With r2SCAN+D4, we obtain for a (0001) slab of trigonal Cl₆InNa₃ (P3̄1c, #163) (12.4 Å slab) a CBM depth below vacuum of 4.18 eV.
With rMS-RPBEl, we obtain for substitutional Sn on the In site (Sn_In) in InMgSr₃ (C2/c, #15) (1 in every 6 substituted) a substitution energy E_sub of -0.55 eV.
Calculations on substitutional Bi on the Si site (Bi_Si) (site 2 of 2) in P₄PdSi₃ (I4̄2m, #121) (1 in every 12 substituted) with r2SCAN yield a unit-cell edge length a of 5.337 Å, a c-axis lattice parameter of 10.58 Å, an average distance from the impurity site to the 4 nearest atoms of 2.661 Å and a relative change in mean atomic volume of 3.455 %.
With PET-MAD-S 1.6 (machine-learned potential), we obtain for a neutral missing Se atom (V_Se) (site 2 of 2) in S₄Se₃TeZn₈ (Pmm2, #25) (32-atom supercell, referenced to the pure elements) an E_f of 3.78 eV.
Calculations on the (001) surface of Mg2C3 (Pnnm) (5.6 Å film) with r2SCAN yield an E_vac − E_VBM of 3.51 eV.
With HSE06, we obtain for a (010) film of ScHfAu4 (about 9 Å thick ({100} on the underlying tetragonal axes), with Ag for the outermost Au) a DOS near EF (about ±0.2 eV) of 0.398 states/eV per atom.
With PBEsol, we obtain for substitutional Pt on the Cu site (Pt_Cu) (next to 4 Ag, 4 Co and 4 Cu) in AgCoCu₃ (I4mm, #107) (1 in every 15 substituted) a unit-cell edge length a of 2.623 Å, a c-axis lattice parameter of 18.09 Å, an average distance from the impurity site to the 12 nearest atoms of 2.663 Å and a relative change in mean atomic volume of 1.397 %.
Calculations on C₂V₃ (P4/mbm, #127) with HSE06 yield a ΘD (elastic) of 861.9 K.
Calculations on Al₂B₃GaIn₂P₈ (P222, #16) with PBEsol yield a directional harmonic mean hole mass ⟨1/mh*⟩⁻¹ of 0.255 m₀ and a Ga₃Al₂B₃P₈–In₃Al₂B₃P₈ mixing energy (P222 endmembers as reference) of 10.51 meV/atom.
With PBEsol, we obtain for a (101̄0) slab of AlHfNi (P6̄2m, #189) (5.9 Å slab) a workfunction of 3.97 eV.
With r2SCAN+SOC, we obtain for substitutional Ir on the W site (Ir_W) in hP12-B₂W (P6₃/mmc, #194) (1 in every 16 substituted) a substitution energy E_sub of 1.65 eV.
Calculations on a (112̄0) slab of Cl₆InRbSn (P312, #149) (7.0 Å slab) with HISS yield a CBM depth below vacuum of 2.75 eV.
With TM, we obtain for substitutional Cl on the Se site (Cl_Se) (next to 6 Pb) in Pb₃Se₂Sn₂Te₃ (R3m, #160) (16.7% Cl-doped) (remark: doubtful: the cells may differ in a second way, such as a distortion that only some of them made, so their differences needn't come from the stated change) a calculated largest energy gap near the Fermi level of 0.362 eV.
With PBEsol+DMFT, we obtain for a (100)-cut slab of AsRhV (≈12 Å thick, As → P substitution at the outermost As sites) a largest paramagnetic-state d-shell local moment at long times of 1.045 Bohr magnetons, a maximum instantaneous local moment of a d shell of 2.159 Bohr magnetons and an effective mass enhancement of 1.702.
With PBEsol, we obtain for the (11-20) surface of BaMgZn2Ga2 (P-3m1) (8.8 Å film) a DOS near EF (about ±0.2 eV) of 0.513 states/eV per atom.
Calculations on a (100) slab of FeNi₂Rh (I4/mmm, #139) (7.1 Å slab) with HSE12s (remark: doubtful) yield a workfunction of 4.02 eV.